Simulation summary

* unpassivated clean GaSb(110) surface, reaction Bi(CH3)3(g) → Bi(CH3)2* + CH3* (dissociative adsorption; Bi(CH3)2 goes to the Sb atom and CH3 to the Ga atom) at two bonded surface atoms (bare Ga and bare Sb), 1.58 nm² supercell: r²SCAN+rVV10 Bader net atomic charge on the reacting Sb atom, transition state -0.42 e, Bader net atomic charge on the reacting Ga atom, transition state 0.51 e, Bader net atomic charge on the reacting Bi atom, transition state 1.09 e, Bader net atomic charge on the reacting C atom, transition state -0.44 e